DFT results

Calculations on Al₇Ag (No. 166) with HSEsol yield a N(E) within ~0.4 eV of EF of 0.312 states/eV per atom. With DFT (LDA), we obtain for the point defect Zr_Sc in Zn₄ScLa (No. 216) (sublattice concentration 1/4) a N(E) within ~0.4 eV of EF of 0.740 states/eV per atom. With DFT-PBEsol, we obtain for the neutral point defect V_Ag (site 1 of 6) in Ag₆Pt₅ (No. 8) (supercell of 33 atoms) a N(E) within ~0.4 eV of EF of 0.588 states/eV per atom. Calculations on BaSiF₆ (No. 225) with DFT-r2SCAN yield an electron effective mass of 0.63 m0. Calculations on a sheet of V2CS2 (P-3m1) (2 layers) with r2SCAN+D3(BJ) yield a work function φ of 5.63 eV. Calculations on AuYSi(001) (No. 62) (15.4 Å thick layer) with DFT-r2SCAN yield a work function φ of 3.09 eV. With PET-OMat-S (machine-learned potential), we obtain for Sn₆Cu₂Au₃Co(100) (No. 12) (13.0 Å thick layer) a surface energy σ of 0.73 J/m². With PBEsol+DMFT, we obtain for V₂TiSe₆ (No. 12) a largest lasting magnetic moment of any d shell in the paramagnetic regime of 0.812 μB, a largest instantaneous d-shell magnetic moment of 1.978 μB and an effective mass enhancement of 1.747. Calculations on the (10-10) surface of Fe2Co3Ge (P-3m1) (10.3 Å film) with DFT-r2SCAN yield a N(E) within ~0.2 eV of EF of 0.396 states/eV per atom, a spin polarization around the Fermi energy of -22.61 % and a maximum site-projected spin moment of 3.099 μB. With DFT-PBEsol, we obtain for Au₄Nb(101) (No. 139) (8.6 Å thick layer) a surface energy σ of 1.58 J/m². With DFT-HSE06, we obtain for the neutral point defect Vac_V (site 1 of 5) in MoV₁₁ (No. 71) (supercell of 24 atoms) a N(E) within ~0.4 eV of EF of 1.077 states/eV per atom. With DFT-PBEsol, we obtain for the (11-20) surface of Pt2NiSi4 (R-3m) (7.5 Å film) a N(E) within ~0.2 eV of EF of 0.426 states/eV per atom. Calculations on the point defect Sn_Bi in K₄Na₂AsBi (No. 187) (sublattice concentration 1/4) with r2SCAN0 (remark: doubtful) yield a calculated largest spacing between adjacent energy levels near the Fermi level of 0.704 eV, a calculated energy of the lowest unoccupied state relative to the highest occupied state of 0.704 eV and a total spin moment ms of the cell of 1 μB. With PET-OMat-S (machine-learned potential), we obtain for the neutral point defect V_Al in HAlSO₅ (No. 15) (supercell size: 32 atoms, reference: pure elements) a formation energy E_f of 12.68 eV. Calculations on AlZnAuSc(110) (No. 216) (11.4 Å thick layer) with optB88-vdW yield a work function φ of 4.44 eV. Calculations on Ga₂Ru₃V₃ (No. 160) with DFT-HSE06 yield a N(E) within ~0.2 eV of EF of 0.315 states/eV per atom. Calculations on the neutral point defect Nᵢ in Ti₂HfMg₃N₆ (No. 12) (supercell size: 48 atoms, reference: pure elements) with DFT-HSE06 (remark: doubtful: it includes the strain energy of another functional's geometry) yield a formation energy E_f of 3.82 eV. With WC, we obtain for CuPdSc₂ (No. 123) a N(E) within ~0.4 eV of EF of 0.794 states/eV per atom. Calculations on Al₂AgTi (No. 119) with MACE-MPA-0 (machine-learned potential) yield an incompressibility of 109 GPa. With DFT (LDA), we obtain for MnW₃V₄(110) (No. 123) (8.5 Å thick layer) (remark: doubtful: it includes the strain energy of another functional's geometry) a surface energy σ of 3.47 J/m². Calculations on HgAg₂GeS₃Te(010) (No. 8) (12.0 Å thick layer) with DFT-PBEsol yield a surface energy σ of 0.29 J/m². With MACE-MPA-0 (machine-learned potential), we obtain for the point defect Fe_Cu in stannite SnCdCu₂S₄ (sublattice concentration 1/8) a substitution energy E_sub of 0.52 eV. With r2SCAN+SOC, we obtain for the neutral point defect V_Ti (site 2 of 2) in ordered TiCoCuGa₀.₅Al₀.₅ (No. 115) (supercell size: 32 atoms, reference: pure elements) (remark: doubtful: it includes the strain energy of another functional's geometry) a formation energy E_f of 1.35 eV. Calculations on the point defect Br_Se (site 1 of 3) in ordered Sc₂S₀.₅Se₂.₅ (No. 12) (sublattice concentration 1/15) with PET-MAD-S 1.6 (machine-learned potential) yield a substitution energy E_sub of -0.12 eV.